Within r²SCAN+rVV10 with HSE06 band edges, cubic Rb2O(110) deposited on cubic InSb(110) is found to have a valence band offset ΔE_v (positive if lower in the substrate) of -1.94 eV and a conduction band offset ΔE_c (positive if lower in the substrate) of 0.720 eV.

cubic K2PtCl6(111) grown on cubic SnF3(111) was studied in r²SCAN+rVV10, where its work of separation W_sep equals 0.229 J/m^2, its shortest interatomic distance across the interface equals 2.54 angstrom and its interfacial dipole shift equals -0.478 eV.

P21/m V2O5(001) on R3m MoS2(0001) was studied in r²SCAN+rVV10 with HSE06 band edges, where its valence band offset ΔE_v (positive if lower in the substrate) equals -2.32 eV and its conduction band offset ΔE_c (positive if lower in the substrate) equals -0.899 eV.

Within r²SCAN+rVV10, face-centered cubic Ag(111) grown on hexagonal TaSi2(0001) is found to have a work of separation W_sep of 2.36 J/m^2, a shortest interatomic distance across the interface of 2.73 angstrom and a work function of the film minus that of the substrate of 0.489 eV.

body-centered cubic Li(110) grown on D0a Cu3Al(100), coincidence cell 2 was studied in r²SCAN+rVV10, where its work of separation W_sep equals 1.93 J/m^2, its shortest interatomic distance across the interface equals 2.39 angstrom and its work function of the film minus that of the substrate equals -1.67 eV.

the AlAs1−xSbx (x = 0.3125)/AlxGa1−xAs (x = 0.6875) heterojunction, pseudomorphic on GaAs0.75Sb0.25(001) was studied in HSE06 + SOC, where its conduction band offset ΔE_c (positive if lower in the first layer) equals 0.0323 eV, its valence band offset ΔE_v (positive if lower in the second layer) equals 0.248 eV, its calculated band gap E_g of the first layer equals 1.51 eV and its calculated band gap E_g of the second layer equals 1.79 eV.

tetragonal SnF4(001) grown on InSe(0001) (P-6m2) was studied in r²SCAN+rVV10, where its work of separation W_sep equals 0.163 J/m^2, its shortest interatomic distance across the interface equals 2.94 angstrom and its interfacial dipole shift equals 1.44 eV.

Within r²SCAN+rVV10 with HSE06 band edges, rhombohedral RbLuS2(10-14) deposited on cubic Ge(110) is found to have a valence band offset ΔE_v (positive if lower in the substrate) of -1.92 eV and a conduction band offset ΔE_c (positive if lower in the substrate) of 0.638 eV.

Within r²SCAN+rVV10, Fm-3m NbN(100) on Cmcm Pd3S(110) is found to have a work of separation W_sep of 2.11 J/m^2, a shortest interatomic distance across the interface of 2.10 angstrom and a work function of the film minus that of the substrate of -1.83 eV.

hexagonal NbN(10-12) grown on cubic CaO(100) was studied in r²SCAN+rVV10 (remark: this method failed a lab check: work of separation), where its work of separation W_sep equals 1.55 J/m^2.

cubic InP(110) grown on PbFCl-type LaSF(101), coincidence cell 4 was studied in r²SCAN+rVV10, where its work of separation W_sep equals 0.672 J/m^2, its shortest interatomic distance across the interface equals 2.39 angstrom and its interfacial dipole shift equals 0.200 eV.

Within r²SCAN+rVV10 with HSE06 band edges, a bilayer with GaSe on top of In2Se3-tet is found to have a conduction band offset ΔE_c (positive if lower in the bottom layer) of 0.618 eV.